Calculated properties

TaNbGe$_{2}$Si$_{2}$ [C2/m] was studied in SOGGA, where its volume equals 15.0 Å3/atom. NaRbAu2 [P4/mmm] was studied in DFT-PBEsol, where its computed E$_{gap}$ equals 0.00 eV. ZnNi$_{2}$Cu$_{3}$ [P6/mmm] (in the MgNi$_{2}$Cu$_{3}$ lattice) was studied in WC, where its magnetization M equals 0.00 μB per atom. Ca$_{2}$Si$_{3}$GeO$_{10}$ [P$\bar{1}$] was studied in DFT-r2SCAN (remark: without LO-TO splitting), where its highest optical phonon frequency at Γ equals 1008 cm-1. Ag$_{2}$ZnGeTe$_{4}$ [I$\bar{4}$2m] was studied in MS-PBEl (remark: doubtful: it includes the strain energy of another functional's geometry), where its E$_{form}$ equals -0.15 eV/atom. Within MACE-MPA-0 (machine-learned potential), CrNbC2 [Pmm2] (remark: without LO-TO splitting) is found to have a highest optical phonon frequency at Γ of 554 cm-1. Sc2Pt2Ni2ZnIn [P-4m2] was studied in r2SCAN+rVV10, where its E$_{form}$ equals -0.72 eV/atom. Within DFT (LDA), BeCdSnSiP4 [I-4] is found to have a conduction-band effective mass of 0.30 mₑ.